DFT results

InGa6As3Sb4 [R3m] (-1% biaxial strain in the (0001) plane) was studied in GGA-PBEsol, where its energy relative to the unstrained cell equals 2.223 meV/atom and its mean in-plane stress, positive in tension equals -1.242 GPa.

C2H18CdN2O12S2 [P-1] was studied in LDA, where its computed band gap equals 4.48 eV.

CrHfN7Ti5 [R3m] was studied in r²SCAN, where its volume equals 9.7 Å³/atom.

Pr2HfN2S2 [I4/mmm] was studied in HSE, where its net magnetic moment equals 0.57 μB/atom.

AsGa5N2P2 [Imm2] (uniaxial strain ∥ [010]: +2%, transverse dimensions constant) was studied in MACE-MPA-0 (machine-learned potential), where its energy relative to the unstrained cell equals 3.153 meV/atom and its uniaxial stress, positive in tension equals 2.893 GPa.

Mg2SrTe3 [P-3m1] was studied in LDA (VWN), where its mean electron effective mass equals 0.26 m_e.

Within HSE12s, AgAlRhTi [I-4m2] (lattice parameters set to TiCoAgAl values) (remark: doubtful: it relaxed to a cell whose proportions differ from the given one's by over 8%) is found to have a computed band gap of 0.00 eV.

Within LDA, CrCs2F4 [I4/mmm] (remark: not the ground state) is found to have a largest spin moment on one atom of 3.910 μB.